Compound, Space group, Case, Method, Remark, Result
"Mo(110)-(2×1)-O (θ = 1/2, 3-fold hollow sites)", -, "C atom (bonded to 3 H and Ga; one of 2 alike) of intact adsorbed GaMe3, θ = 0.89 nm⁻²", RPBE ΔSCF on r²SCAN+rVV10 geometries, "its lab check passed, but had no case like this; at best metastable, as a reacted form is lower", "EB(C 1s) (EF = 0, calibrated to one experimental line) 283.49 eV"
clean Si(001)-(2×1) apart from the reaction site, -, "reaction SiH2CH3* → SiH(CH3)* + H* (decomposition of an adsorbed fragment; the group's H moves to a surface Si atom that is bonded to its site, and its Si atom bonds to a surface Si atom that is bonded to its site) at neighbouring atoms of two dimers in one row (Si-SiH2CH3 and Si-H), surface supercell of 2.36 nm²", transition-state theory on RPBE//r²SCAN+rVV10, r2SCAN+rVV10 missed its lab check on barriers; a bare dimer is flat rather than buckled in some state, lg(k/s⁻¹) at 400 °C 8.4; lg(k/s⁻¹) at 600 °C 9.3; lg(k/s⁻¹) at 800 °C 9.8; lg(k/s⁻¹) at 1000 °C 10.1
bare NiAl(110), -, "O atom (bonded to 2 Al and Ni of the surface) of reacted CO2 (split into O (on Al and Ni) and CO (on Ni)), coverage 1.08 per nm²", RPBE ΔSCF on r²SCAN+rVV10 geometries, "its lab check passed, but had no case like this; other products may be lower", "EB(O 1s) (EF = 0, calibrated to one experimental line) 529.78 eV"
the reactant complex of the gas-phase reaction HfCpCl3 + SiH3OH → Hf(OSiH3)Cl3 + CpH, -, "singlet; second reactant: a molecular model of a lone silanol, in its smallest model; surface modeled: silica", ωB97X-D3(BJ), -, "ΔS(298 K, 1 bar) relative to separated reactants -181.2 J/(mol K); sum of Hirshfeld atomic charges Σq over the fragment from reactant 1 -0.12 e"
alpha-quartz silica, -, "Ga-C pair (GaSi–CSi), charge 0, spin 1/2, about C1 symmetry, nucleus: O with 2 Si at 1.60 to 1.62 Å, 2.58 Å from the atom with the most spin", HSE06, -, ¹⁷O principal hyperfine coupling constant (smallest in magnitude) 6.21 MHz; principal component of A(¹⁷O) with the second-largest magnitude 6.23 MHz; oxygen-17 hyperfine interaction tensor eigenvalue farthest from zero -20.5 MHz; core spin-polarisation contribution to A_iso(¹⁷O) 7.14 MHz
an interstitial O2 molecule in amorphous InGaZnO4 of low density (5.53 g/cm³), -, "at a site beside a void where it rests at charge 0 as a triplet O2 molecule, with O bonded to no metal, and O bonded to Zn at 2.28 Å, Fermi level at the conduction band minimum, against O2 gas", HISS, "a learned potential made the glass; not checked against measurements, and a related check on crystals missed; without dispersion; one site in one model", "E_form, charge state 0 0.54 eV; E_form, charge state -1 -0.77 eV; E_form, charge state -2 -1.22 eV"
"amorphous multicomponent oxide with In, Ga and Zn cations in a mole ratio of 1:1:2", -, "O atom (bonded to 2 Ga and 1 Zn at 1.82 to 1.95 Å), pristine, quenched model 1", r²SCAN with semicore states, such values missed their lab check; a learned potential made the glass, ¹⁷O quadrupole coupling constant (C_Q) 4.84 MHz
perovskite phase of LaAlO3, -, "epitaxial (001) film at -2% misfit strain, I4/mcm symmetry, apc ≤ bpc, single-domain state at 0 K, strain held fixed", LDA, not checked against measurements, ⟨εs⟩ 23.0; out-of-plane ε(0) 26.6; zero-frequency relative permittivity along a 21.2; total (electronic + ionic) dielectric constant along b 21.2; zero-frequency relative permittivity for E ∥ c 26.6
"hydroxylated monoclinic HfO2(-111), with 2.3 terminal OH and 2.3 bridging OH per nm²", -, "band of the rock of CH3 bonded to O (6 modes per cell) at the reacting site after the step O-H* + Hf(OMe)4 → O-Hf(OMe)3* + MeOH, 1.3 nm² cell", PBEsol, such values missed their lab check in r2SCAN+rVV10; the product may have lower forms, intensity-weighted ⟨ν̃_harm⟩ 1148 cm⁻¹
"initially bare TiN(100) after substitution of 1.4 N per nm², each by 3 Cl", -, "reaction N(surface) + 3 HCl(g) → 3 Cl(surface) + NH3(g), cell area 0.71 nm²", RPBE//r²SCAN+rVV10, not checked against measurements, mean energy of reaction for building up this coverage from zero -2.62 eV
isolated Au adatom on an unsupported 1T-SnS2 monolayer, -, -, dielectric-dependent range-separated hybrid r²SCAN, -, stable charge state at midgap Fermi level 1 e; upper limit of the stable charge-state range 1 e; lowest stable charge state -1 e
cyclo[CH(SiCl)CHCHCHCH]* → Cp* + SiCl* (* = adsorbed) on Si-terminated tetragonal MoSi2(112), -, -, r²SCAN+rVV10//rev-vdW-DF2, the same calculation in rev-vdW-DF2 missed its lab check; the surface itself rearranges, barrier height from the adsorbed reactant to the transition state 0.92 eV
the gas-phase dissociative ionization e⁻ + SnMe3(dmp) → SnMe3 + dmp⁺ (rearranged) + 2 e⁻, -, dmp: 3-dimethylaminopropyl, r²SCAN-D4//ωB97X-D3(BJ), not checked against measurements, 0 K thermochemical limit for the reaction 7.74 eV
wurtzite-structure GaN with 45.8% of its cation sites occupied by Sc, -, "fully relaxed Ga26Sc22N48 supercell, one special quasi-random structure", r2SCAN, the same calculation in HSE06 missed its lab check, calculated VBM–CBM gap (counting any defect levels) 3.11 eV
corundum (alumina), -, "H-Hf pair (H(i)–Hf(Al)), charge -2, C1 symmetry, local vibrational mode: the 2nd highest of 3", r2SCAN, -, KE(defect H)/KE(mode) 0.97; polar angle θ of the displacement relative to c (defect H) 42 degrees
HfZrO4, P21, "Ti on Zr's site, an ordered alloy, with the pure elements as reservoirs", rev-vdW-DF2 with HSE06 band edges, not checked against measurements, formation energy for EF in the middle of the band gap 1.64 eV; most stable charge state with the Fermi level at midgap 0.00 e
"SnO2(110) (rutile, fluorinated, initial terminal F: 4.7 nm⁻², initial bridging F: 4.7 nm⁻², HF adsorbed: 3.1 nm⁻²)", -, cell area 1.29 nm², rev-vdW-DF2//r²SCAN+rVV10, "a rebuilt layer, which a real surface needn't reach; sensitive to the slab's thickness", "vacuum level offset between the modified and unmodified surfaces (modified minus unmodified), referenced to the bulk-like region of the slab -0.08 eV"
TiO2 in the rutile structure with Al on 2 of the Ti sites and 1 O site left vacant in 8 formula units, -, "most favorable arrangement found, no external stress", r²SCAN+rVV10, not checked against measurements; a lower form of the rutile cell exists, energy relative to 0.75 rutile TiO2 + 0.125 corundum Al2O3 237.2 meV per formula unit
clean GaN(10-10), -, "band of the Ga-O stretch of OH bonded to Ga (one mode per cell) at the reacting site after the step H2O(g) → OH* + H* (at two bonded surface atoms (bare Ga and bare N)), simulation cell of 1.3 nm²", r²SCAN+rVV10, the product may have lower forms, average length of the bonds undergoing the stretching vibration 1.805 Å; bond-parallel Cartesian force constant k∥ between the two bonded atoms 18.7 eV/Å²
gas-phase DI process e⁻ + Mo(C2H4)(CO)5 → 2e⁻ + Mo(CO)5⁺ + C2H4, -, -, B2GP-PLYP-D3(BJ)//ωB97X-D3(BJ), not checked against measurements, 0 K thermochemical limit for the reaction 9.66 eV
amorphous In2O3 (a-In2O3), -, "O atom (bonded to 3 In; 2.82 Å from the defect) at interstitial H (charge -1; as H on metal; nearest metals In at 1.8 Å, In at 2.0 Å, In at 3.1 Å, In at 3.4 Å and In at 3.4 Å)", LAK on r²SCAN geometries, such values missed their lab check; a learned potential made the glass; usually not the lowest form at this charge; includes a lasting rearrangement of the glass, ¹⁷O quadrupole coupling constant (C_Q) 4.08 MHz
[MoOF3(HF)(H2O)] in aqueous solution, -, "distorted octahedron, spin multiplicity 2", ωB97M-V/SMD//B3LYP-D4 with no outer waters, -, Mo IAO atomic charge 1.94 e; average IAO charge per F ligand -0.58 e; IAO charge on the HF ligand 0.04 e; aqua ligand charge (IAO) 0.24 e; IAO charge on the oxo ligand -0.49 e; IAO partial charge of the most positively charged hydrogen atom 0.516 e
gas-phase reaction WMe6 + H2O → WMe5(OH) + CH4, -, -, PBE0-D3(BJ), -, magnitude of the imaginary vibrational frequency at the first-order saddle point 1242 cm⁻¹; transition-state O-H bond length (bond being broken) 1.238 Å; transition-state W-C bond length (bond being broken) 2.457 Å; internuclear distance of the partially formed C-H bond in the activated complex 1.375 Å; internuclear distance of the partially formed W-O bond in the activated complex 2.181 Å
clean (111) surface of copper, -, "reaction C2H3O2* + NH3 → AcOH + NH2* at a full inhibitor layer of acetic acid (bound by AcOH → C2H3O2* + ½ H2; 6.7 per nm²), supercell area of 1.48 nm²", optB88-vdW//r²SCAN+rVV10, r2SCAN+rVV10 missed its lab check on layers' densities and losses; other bonds change too, "ΔE‡ relative to the separated reactants 0.39 eV; ΔE_rxn (separated reactants → adsorbed products) 0.39 eV; ΔE, separated reactants → separated products 0.94 eV; by-product desorption energy 0.56 eV"
"HfO2 in the polar orthorhombic phase (space group Pca2_1, No. 29) with uncompensated V_O on 1.56% of O sites", -, "(111) film at +2% biaxial strain, Hf32O63 cell, uniform polarization reversal with the polar and spacer layers swapping roles", r²SCAN+rVV10, -, mean anion shift relative to the cation sublattice 0.537 Å; effective charge of an anion over its travel -1.96 e
gas-phase reaction [Ba(OEt)2]2 → 2 Ba(OEt)2, -, -, a collision-limit estimate on ωB97M(2)//PBE0-D3(BJ), not checked against measurements, "log10 k∞ (s⁻¹), upper bound, 200 °C -3.0; log10 k∞ (s⁻¹), upper bound, 300 °C 1.1; log10 k∞ (s⁻¹), upper bound, 400 °C 4.0"
cation-deficient wurtzite ZnO with 4.17% of cation sites vacant to compensate Sn on 4.17% of cation sites, -, "unstressed single-domain crystal, disorder represented by a single Zn44Sn2O48 quasirandom cell", LDA, "the same calculation in r2SCAN+rVV10 missed its lab check; the gap is narrow, which makes responses unsure", "piezoelectric charge coefficient (d33) 19.3 pm/V; piezoelectric charge coefficient (d31) -7.9 pm/V; piezoelectric charge coefficient (d15) -12.7 pm/V; effective d33,f of a film clamped by its substrate, along c 10.35 pm/V"
aqueous-phase conversion of [SbF2(OH)4]⁻ to [SbF3(OH)3]⁻ by HF with release of H2O, -, -, ωB97M-V/C-PCM//B3LYP-D4 with no outer waters, "not checked against measurements, and ωB97M-V/SMD's mean absolute error on binding constants is 8.1 log units", log_10 K (25 °C) 6.7
gas-phase reaction RuCl2(CO)3 → RuCl(CO)3 + Cl, -, -, a collision-limit estimate on ωB97M-V//PBE0-D3(BJ) with Lindemann falloff, not checked against measurements, "log10(k_max / s⁻¹) at 300 °C in 100 Pa N2, with k_max an upper bound on the rate constant -8.6"
indium arsenide, "F-43m, no. 216", "V_As at the (110) APB, after shear displacement parallel to the boundary plane, starting from the ideal structure, defect charge q = +1", PBEsol on r²SCAN geometries, not checked against measurements; the reference site may not be converged, "ΔE_seg (site adjacent to the fault plane, nearest position, negative = segregation favored) -0.587 eV"
SnCl4 + AlI3 → SnCl3I + AlClI2 (gas-phase ligand exchange), -, -, ωB97M-V//ωB97X-D3(BJ), not checked against measurements, enthalpy of reaction at 298 K -33.3 kJ mol⁻¹; molar Gibbs energy change on reaction at 100 °C and a pressure of 1 bar -41.1 kJ mol⁻¹; molar Gibbs energy change on reaction at 200 °C and a pressure of 1 bar -43.2 kJ mol⁻¹; molar Gibbs energy change on reaction at 300 °C and a pressure of 1 bar -45.3 kJ mol⁻¹; molar Gibbs energy change on reaction at 400 °C and a pressure of 1 bar -47.4 kJ mol⁻¹
wurtzite-structure GaN with 33.3% of its cation sites occupied by Sc, -, "(0001) film with εxx = εyy = +2% in the film plane, one Ga32Sc16N48 SQS supercell, all dipoles reversed together via the layered hexagonal structure", r²SCAN+rVV10, not checked against measurements, ΔEsw (switching barrier) 217.4 meV per formula unit; total energy change on polarization reversal with the dopant configuration frozen 0.7 meV per formula unit